RPBE on rescaled r2SCAN geometries predicts that a free-standing 0.92 nm diameter [110] nanowire of TaP (space group I41md) (20 atoms per repeat, as Ta10P10) has a Fermi-level DOS per atom of 0.463 states/(eV atom). rev-vdW-DF2 with HSE06 band edges gives substitutional tungsten on the gallium site (W(Ga)) in α-Ga₂O₃ (space group R3̄c, No. 167) (with the pure elements as reservoirs) (remark: not checked against measurements) an E_form (EF at midgap) of -0.92 eV and a favoured charge state with the Fermi energy at the middle of the band gap of 3 e. hybrid DFT (HSE06) predicts that LiIr (space group P-6m2) (r2SCAN structure) has a Sharvin conductance per unit area through the (0001) plane of 0.0629 ×10¹⁵ S/m², a Sharvin conductance per unit area through the (101̄0) plane of 1.14 ×10¹⁵ S/m², a Sharvin conductance per unit area through the (112̄0) plane of 1.20 ×10¹⁵ S/m² and a Sharvin conductance per unit area through the (101̄1) plane of 1.01 ×10¹⁵ S/m². r2SCAN+rVV10 gives (dimethylamino)trimethylsilane adsorbed on H-passivated Si(110) with a single H bonded to every outermost Si atom (1.25 nm² cell) (remark: not checked against measurements) an energy change on adsorption of the intact molecule (negative if bound) of -0.42 eV. DFT (r2SCAN) gives vacancy-mediated vanadium diffusion on the copper sublattice in fcc Cu (path: the lowest for long-range travel) a barrier height for migration of 0.71 eV. RPBE on rescaled rev-vdW-DF2 geometries gives B in place of one Ni atom 0.7 Å below the Ni-terminated δ-Ni2Si(100) surface (axes b < a < c) (remark: the same calculation in rev-vdW-DF2 missed its lab check on pure metals; the clean slab may be magnetic) a ΔE for host + BH₃(g) → host with B replacing one Ni + 3/2 H₂(g) + Ni(s, ferromagnetic) of 0.35 eV. DFT (r2SCAN) gives an O atom (bonded to 1 In and 3 Zn at 1.96 to 2.18 Å) in amorphous In-Ga-Zn oxide (In:Ga:Zn = 4:2:3) (defect-free, quenched sample 6) (remark: such values missed their lab check; a learned potential made the glass) a nuclear quadrupole coupling constant C_Q of ¹⁷O of 1.34 MHz and a quadrupolar asymmetry parameter ηQ of 0.73. r2SCAN+rVV10 gives a 2-atom Cu nanocluster on a single-layer 1T-SnS₂ nanosheet (unreacted with the surface) (remark: this method missed its lab check; a much lower form may have been missed; the flat form isn't level) an energy of the heaped or upright form less the flat-lying form of 2.04 eV. ωB97X-D3(BJ) predicts that gaseous MnI3 (name: manganese triiodide) has a harmonic vibrational wavenumber (mode 1 of 6, in increasing order) of 36 cm^-1, a harmonic vibrational wavenumber (mode 2 of 6, in increasing order) of 57 cm^-1, a harmonic vibrational wavenumber (mode 3 of 6, in increasing order) of 84 cm^-1, a harmonic vibrational wavenumber (mode 4 of 6, in increasing order) of 149 cm^-1, a harmonic vibrational wavenumber (mode 5 of 6, in increasing order) of 182 cm^-1 and a harmonic vibrational wavenumber (mode 6 of 6, in increasing order) of 327 cm^-1. B3LYP-D4/C-PCM with no outer waters gives the [TaCl(OH)₄(H₂O)] species in an aqueous medium (octahedral, singlet) a bond distance R(Ta–Cl) of 2.531 Å, a shortest Ta–OH bond length of 1.910 Å, a length of the longest tantalum–hydroxide bond of 1.939 Å and a Ta–O(water) bond distance of 2.286 Å. rev-vdW-DF2 gives iPr-amd adsorbed on Ni/Si-terminated NiSi(111) (iPr-amd: N,N'-diisopropylacetamidinate) (remark: this method missed its lab check) a formation energy E_f with respect to gaseous CH₄, NH₃ and H₂ of 4.59 eV. HSE06 on r2SCAN geometries predicts that a Ga atom (bonded to 4 O at 1.79 to 1.92 Å) in amorphous ternary oxide containing gallium and zinc in a mole ratio of 5 to 1 (defect-free, quenched sample 2) (remark: such values missed their lab check; a learned potential made the glass) has a ⁷¹Ga QCC (C_Q) of 24.6 MHz. LAK on r2SCAN geometries gives an In atom (neighbours O at 2.12, 2.13, 2.13, 2.15 and 2.18 Å; nearest metal Zn at 2.98 Å; 4.74 Å from the defect) at an O vacancy (charge +1; the missing O was bonded to 1 In and 2 Zn; nearest metals In at 1.7 Å, Zn at 2.1 Å, Zn at 2.7 Å, In at 3.6 Å and In at 3.6 Å) in amorphous ternary oxide containing indium and zinc in a mole ratio of 5 to 1 (remark: a learned potential made the glass; this form is never the stable one in HSE06) a local s spin magnetization inside the PAW sphere of 0.002 electrons, an α minus β p-electron population in the atom's PAW sphere of 0.002 electrons and a d-orbital spin population in the atom's PAW sphere of 0.001 electrons. HSE06-D3(BJ)//r2SCAN+rVV10 gives the reaction NH2* + H* → NH3(g) (recombinative desorption) at two neighbouring top atoms (Ga-NH2 and Ga-H) on otherwise H-capped GaN(0001) (in-plane strain ε = +3.0%) (H on three top atoms in four, 1.11 nm² cell) (remark: not checked against measurements) a ΔE_rxn (separated products) of 2.57 eV, a surface reaction energy excluding product desorption of 0.73 eV and an E_des of the gaseous product of 1.84 eV. PBE0-D3(BJ)//ωB97X-D3(BJ) predicts that the gas-phase dissociative ionization e⁻ + SiH3(NsBu2) → SiH3⁺ + NsBu2 + 2 e⁻ (remark: not checked against measurements) has a thermochemical onset at 0 K of 11.73 eV. scalar-relativistic r2SCAN predicts that an isolated pair of neutral Sb and Ba atoms (lowest electronic state found) has an energy gap between the two lowest electronic configurations found at 1.2 Å of 0.94 eV, an energy gap between the two lowest electronic configurations found at 1.3 Å of 0.91 eV, an energy gap between the two lowest electronic configurations found at 1.4 Å of 0.59 eV, an energy gap between the two lowest electronic configurations found at 1.5 Å of 0.21 eV, an energy gap between the two lowest electronic configurations found at 1.6 Å of 0.13 eV and an energy gap between the two lowest electronic configurations found at 1.8 Å of 0.61 eV. rev-vdW-DF2 predicts that Ru(EtCp)(dmpd) adsorbed on Ru(0001) precovered with 5.0 H per nm² (1.59 nm² cell, dmpd: 2,4-dimethylpentadienyl) (remark: this method missed its lab check on clean surfaces; the search may have missed a lower arrangement of the layer) has a surface binding energy of the adsorbate, Eb (negative if bound) of -1.43 eV and an E_ads − E_ads(clean surface), positive if weaker of 0.06 eV. B2GP-PLYP-D3(BJ)//ωB97X-D3(BJ) predicts that the gas-phase dissociation isoprene → CH3CCH2 + C2H3 (parent molecule: 2-methyl-1,3-butadiene) (remark: not checked against measurements) has a D_0 of 4.77 eV. HSE06 on r2SCAN geometries gives an In atom (bonded to 5 O; 3.24 Å from the defect) at an O vacancy holding one H (charge +1; as H on metal; the missing O was bonded to 2 Ga and 1 Zn; nearest metals Ga at 1.8 Å, Zn at 2.0 Å, Ga at 2.8 Å, In at 2.9 Å and In at 3.4 Å) in non-crystalline InGaZnO₄ (remark: such values missed their lab check, which had only other elements; a learned potential made the glass; includes a lasting rearrangement of the glass; the sign means little, as η is near 1) a C_Q (e²qQ/h) of ¹¹⁵In of 243 MHz. optB88-vdW//rev-vdW-DF2 predicts that Co(0001) with adsorbed CH₂CHCH₂ (remark: the same calculation in rev-vdW-DF2 missed its lab check) has a formation energy ΔEf with respect to gaseous CH₄ and H₂ of 2.03 eV. DD-RSH-CAM predicts that the zinc interstitial (Znᵢ) in B1 MgO (remark: a lower state may be missing; this method missed its lab check on levels) has a zero-phonon energy for hole capture at a centre of charge +1 of 6.47 eV, a relaxation energy for hole capture in charge state +1 of 1.91 eV, a mean phonon energy of the q → q + 1 hole-capture transition with q = +1 of 61 meV, a crossing-point barrier for nonradiative multiphonon hole capture by the center in charge state +1 of 2.74 eV, an Eem (radiative h⁺ capture, initial charge +1) of 4.57 eV and a free-to-bound emission linewidth at 300 K (hole capture in charge state +1) of 0.88 eV. transition-state theory on optB88-vdW//r2SCAN+rVV10 gives the reaction MoO2Cl2 → MoO2Cl* + Cl* on bare cubic TaN(100), distorted (1.54 nm² cell, gas at 10 Pa) (remark: r2SCAN+rVV10 missed its lab check on sticking probabilities; a higher saddle may lie on the way; a structure isn't fully relaxed; its electronic state is in doubt; the ideal slab's distortion is peculiar to this cell; the product is barely a minimum; the saddle may be that of another motion) a common logarithm of the rate coefficient for the reverse process (per second) at 250 °C of 12.2. ωB97X-D3(BJ) predicts that gaseous Ni(OAc)2⁻ (doublet, anion of: bis(acetato)nickel) has a zero-point vibrational energy of 2.756 eV. r2SCAN+rVV10 predicts that the reaction H* + H* → H2(g) (recombinative desorption) at neighbouring atoms of two dimers in one row (Si-H and Si-H) on H-covered Si(001)-2×1 with one P atom in place of the first atom's dimer partner (no H on P, 2.36 nm² cell) has a zero-point energy correction to the activation energy of -0.10 eV and a change in the reaction energy on including ZPE, with the products fully separated of -0.16 eV.